Computed values

- cubic ordered Mg0.125Zn0.875Se (F-43m, No. 216), substitutional Ag on the Zn site (Ag_Zn), chemically ordered alloy, 4b site, 4 Se neighbors, mean bond length 2.47 Å: HSE d_min(Ag–Se), q = 0 2.57 Å, Ag off-site displacement, q = 0 0.01 Å, d_min(Ag–Se), q = -1 2.58 Å, Ag off-site displacement, q = -1 0.04 Å